DFT results

HfZrO4 (Pmn21), neutral Zr-on-Hf antisite, 24-atom cell, from the pure elements
functional: DFT (r2SCAN)
remark: doubtful
defect formation energy: 0.46 eV

GeSi5N8 (Pm), neutral Si vacancy (site 4 of 5), 28-atom cell, from the pure elements
functional: PET-OMat-S (machine-learned potential)
defect formation energy: 11.11 eV

NbO<sub>8</sub>Ti<sub>2</sub>W (Cm), neutral V<sub>O</sub> (site 8 of 8), 36-atom cell, from the pure elements
functional: DFT (r2SCAN)
defect formation energy: 4.84 eV

Al<sub>5</sub>N<sub>6</sub>Sc (R3), neutral V<sub>N</sub> (site 2 of 4), 24-atom cell, from the pure elements
functional: DFT-LDA
defect formation energy: 5.46 eV

CPb<sub>3</sub>Si<sub>2</sub> (I-4m2), neutral V<sub>Pb</sub> (next to 4 Si), 30-atom cell, from the pure elements
functional: r2SCAN+SOC
remark: doubtful: it includes the strain energy of another functional's geometry
defect formation energy: 0.59 eV

Ba<sub>2</sub>LaO<sub>6</sub>Ta (R-3), neutral V<sub>Ba</sub>, 30-atom cell, from the pure elements
functional: DFT (PBE)
defect formation energy: 8.04 eV

InGaTe2 (P4/mmm), neutral Ga-on-Te antisite (next to 4 Ga and 2 In), 32-atom cell, from the pure elements
functional: DFT (r2SCAN)
defect formation energy: 1.07 eV

AgO (I41/a), neutral O interstitial, 32-atom cell, Ag-rich
functional: DFT (PBE)
remark: doubtful: it includes the strain energy of another functional's geometry
defect formation energy: 1.58 eV

fcc Ru, neutral V<sub>Ru</sub>, 27-atom cell, from the pure elements
functional: SCAN
remark: doubtful: it includes the strain energy of another functional's geometry
defect formation energy: 2.70 eV

TiAgZn3P4 (P-43m), neutral P-on-Ti antisite, 36-atom cell, from the pure elements
functional: PET-OMat-S (machine-learned potential)
defect formation energy: 1.16 eV

C<sub>5</sub>HfNb<sub>2</sub>Ta<sub>2</sub> (Cm), neutral V<sub>C</sub> (next to 3 Nb and 3 Ta), 30-atom cell, from the pure elements
functional: DFT (r2SCAN)
defect formation energy: 0.13 eV

ordered Mg<sub>0.25</sub>Zn<sub>0.75</sub>O (Pm-3m), neutral F<sub>i</sub>, 32-atom cell, from the pure elements
functional: PBEsol+D3
remark: doubtful: it includes the strain energy of another functional's geometry
defect formation energy: 0.63 eV

In2GaAl3P6 (Cm), neutral Al vacancy (site 1 of 2), 36-atom cell, from the pure elements
functional: PET-OMat-S (machine-learned potential)
defect formation energy: 4.87 eV

AlGaP2 (P-4m2), neutral Al vacancy, 32-atom cell, from the pure elements
functional: DFT (PBE)
remark: doubtful: it includes the strain energy of another functional's geometry
defect formation energy: 4.88 eV

La3YO6 (P3m1), neutral O vacancy (site 4 of 6), 30-atom cell, from the pure elements
functional: DFT-LDA
remark: doubtful: it includes the strain energy of another functional's geometry
defect formation energy: 6.94 eV

Cr<sub>2</sub>FeO<sub>4</sub> (Fd-3m), neutral V<sub>Fe</sub>, 28-atom cell, from the pure elements
functional: DFT (PBEsol)
defect formation energy: -0.17 eV